Computed values

monoclinic ReWS₂Se₂ [Cm], isolated sheet, 2 monolayers / LDA / cleavage energy 0.2 J/m2
monoclinic ordered Sn₀.₅Ge₀.₅SSe [P2₁/m], isolated sheet, 2 monolayers / r2SCAN+rVV10 / cleavage energy 0.3 J/m2
trigonal InGeS₃ [P3̄1m], isolated sheet, 1 monolayer / SevenNet-l3i5+D3(BJ) (machine-learned potential) / cleavage energy 0.3 J/m2
monoclinic ScOI [C2/m], isolated sheet, 2 monolayers / r2SCAN+D3(BJ) / cleavage energy 0.2 J/m2
Hf2SnS6 [P-31m], sheet, 3 layers / HSE06+D3 / cleavage energy 0.2 J/m2
orthorhombic SnTeS₄ [Pmn2₁], isolated sheet, 3 monolayers / r2SCAN+D3(BJ) / cleavage energy 0.3 J/m2
orthorhombic ordered Hf₀.₇₅Ti₀.₂₅Bi [Pmmn], isolated sheet, 2 monolayers / r2SCAN+D3(BJ) / cleavage energy 0.5 J/m2
tetragonal CrCu₂S₄ [I4̄2m], isolated sheet, 2 monolayers / r2SCAN+rVV10 / cleavage energy 0.4 J/m2
orthorhombic Te₂SeO₇ [Pmn2₁], isolated sheet, 2 monolayers / rVV10 / cleavage energy 0.8 J/m2
CuC4N2H4Cl2 [C2/m], sheet, 2 layers / rVV10 / cleavage energy 0.4 J/m2
monoclinic BiSbSTe₂ [Cm], isolated sheet, 2 monolayers / PET-OMAD-S+D3(BJ) (machine-learned potential) / cleavage energy 0.8 J/m2
monoclinic Pt₃SnS₄Se₄ [Cm], isolated sheet, 2 monolayers / PET-OMat-S+D3(BJ) (machine-learned potential) / cleavage energy 0.4 J/m2